{"compound": "clean Cu(111) vs. amorphous SiO2 with 4.1 OH/nm²", "system": "initial uptake of isopropoxodimethylaluminium after the inhibitor acetic acid (100 Pa; a full layer wherever it stays), precursor partial pressure 10 Pa", "method": "transition-state theory on rev-vdW-DF2//r2SCAN+rVV10 (no better than guessing on published processes)", "remark": "this method missed its lab check on sticking probabilities; first steps on ideal surfaces, not a film's selectivity; one patch of a glass that a learned potential made; the reference surface relaxed to a lower form; the slab has a lower form; this approach missed its lab check on selectivity; uptake on Cu(111) is rough; uptake on SiO2 may be too low", "log10 of the relative uptake rate on Cu(111) versus SiO2 at 150 °C": -4.3}